The (B$_{\mathrm{Al}}$ + Zr$_{\mathrm{Al}}$) complex in wurtzite AlN (charge 0, spin 1/2, about C1 symmetry, nucleus: Al with 4 N at 1.87 to 1.91 Å, 3.03 Å from the atom with the most spin) was studied in hybrid DFT (HSE06), where its ²⁷Al C$_{Q}$ equals -3.03 MHz, its η$_{EFG}$ equals 0.39, its net spin within the atom's Voronoi cell equals 0.013 electrons, its net s-electron spin within the atom's projector augmented-wave sphere equals 0.004 electrons and its d-projected spin magnetization within the atom's PAW sphere equals 0.005 electrons.

Within PBEsol on HSE06 geometries, Pd$_{\mathrm{Al}}$ in alpha-Al$_{2}$O$_{3}$ (charge -1, spin 1, about C3 symmetry, nucleus: Al with 6 O at 1.81 to 1.99 Å, 3.56 Å from the atom with the most spin, mean of 3 alike) is found to have a ²⁷Al C$_{Q}$ of -4.20 MHz and a net spin within the atom's Voronoi cell of 0.003 electrons.